Computed values

Crystal, System, Theory, Remark, Result
"MoCl5(ads) on Mo3Si(110) (Si-term., 5.9 CH3/nm² preadsorbed)", 1.35 nm² cell, rev-vdW-DF2, "the layer rearranges into a higher form than its reference, and a lower one may exist", shortest Mo–Si bond length between adsorbate and surface 2.38 Å; shortest Mo-Mo bond length at the adsorbate/surface interface 2.94 Å; shortest Cl–Mo bond length between adsorbate and surface 2.43 Å; shortest Cl–Si bond length between adsorbate and surface 2.58 Å; longest Mo–Cl bond in the adsorbed species 2.43 Å
MoO2Br2 adsorbed on Si-terminated tetragonal MoSi2(112) precovered with 6.5 Br per nm², 1.24 nm² cell, rev-vdW-DF2, the surface itself rearranges; it may split as it lands; the layer has a lower arrangement that the search missed, shortest Mo–Si bond length between adsorbate and surface 2.48 Å; shortest Mo-Mo bond length at the adsorbate/surface interface 2.95 Å; shortest Br–Si bond length between adsorbate and surface 2.45 Å; shortest O–Si bond length between adsorbate and surface 1.69 Å; shortest O–Mo bond length between adsorbate and surface 2.15 Å; longest Mo–Br bond in the adsorbed species 2.77 Å